Calculated properties

bare Ta(110), reaction N2H4 → NHNH2* + H* (dissociative adsorption), 1.23 nm² cell | r²SCAN+rVV10 | Bader charge of the reacting N atom at the transition state -0.85 e | Bader charge of the reacting H atom at the transition state 0.06 e
fully H-covered Ge(111) (one terminal H per top Ge), surface Ge atom (bonded to 3 Ge, and to Mo of the adsorbate; level with the adsorbate-free surface's top heavy atom) beside the adsorbed product of the step Ge-H* + MoO2Cl2 → Ge-MoO2Cl* + HCl, coverage 0.80 per nm² | HSE06 ΔSCF on r²SCAN+rVV10 geometries (remark: its lab check passed, but had no case like this; a 3p hole stands in for the 3d one; the product may have lower forms) | core-level Ge 3d5/2 binding energy (from the vacuum level of the adsorbate-free surface, calibrated to one measured line) 33.86 eV | core-level Ge 3d5/2 binding-energy shift (relative to the substrate's own line) 0.05 eV
reaction MoO2(acac)2* → MoO2(acac)* + acac* on Mo(321) precovered with 1.2 acac per nm², 1.67 nm² cell, acac: acetylacetonate | rev-vdW-DF2 (remark: the barrier may be far too high, as the path may not begin at the reactant's lowest pose; DFT didn't follow the whole path) | Mo-O distance in the transition state (breaking bond) 2.14 Å | magnitude of the transition state's imaginary frequency (rigid slab) 70 cm-1 | net Bader charge on the adsorbate in the transition state -2.47 e | zero-point correction to the forward barrier 0.03 eV
Co_Al at the Σ3 (112)[1-10] STGB in L1₂ Al3Sc, 0.61 solute atoms per nm² | r²SCAN + Landauer transport (remark: this method missed its lab check on pure metals' clean boundaries; what a magnetic solute adds depends strongly on the functional; the functionals differ on the solute's moment; may not be converged) | specific resistance of one spin channel alone (spin up) 3.82 fΩ m² | specific resistance of one spin channel alone (spin down) 3.82 fΩ m²